Calculated properties

4H-Ge, (0001) facet, 13.1 Å film, hydrogen-capped; DFT-PBE; ionization potential 4.2 eV
InTe in Fm-3m; DFT-PBE; compression modulus 39 GPa [experiment: bulk modulus = 69.7 GPa (6-coordinate)]